{"compound": "CaV4O9", "space_group": "P4/n", "method": "DFT-r2SCAN", "Li intercalation capacity [mAh/g]": 258}
{"compound": "K4UO5", "space_group": "P-1", "method": "DFT-r2SCAN", "Li intercalation capacity [mAh/g]": 56}